MnOsSi₂ (P2₁, monoclinic) / DFT-LDA / density of states within about 0.2 eV of the Fermi level: 0.726 states/eV per atom / spin polarisation near the Fermi level: -18.38 % / largest spin moment on one atom: 0.520 μB
LuVPO (Pmma, orthorhombic) / HSE06 hybrid DFT / largest spin moment on one atom: 2.149 μB
plumbous iodide, sheet, -0.5% biaxial strain in its plane / DFT-LDA / electron affinity: 3.87 eV
Fe₂Li₆CuAg (Cm, monoclinic) / PET-OMat-S (machine-learned potential) / lowest optical phonon at the zone centre (negative if imaginary): 61.60 cm⁻¹